First-principles data

1. In₆NP₅ (space group Pmm2, No. 25): HSE06 calculated largest E_g near the Fermi energy 0.364 eV, calculated highest occupied to lowest unoccupied eigenvalue gap 0.364 eV
2. HfMnO4 (space group P2/c), neutral O vacancy (next to 1 Hf and 2 Mn), 24-atom cell, from the pure elements: r²SCAN (remark: not the ground state) formation energy E_f 3.58 eV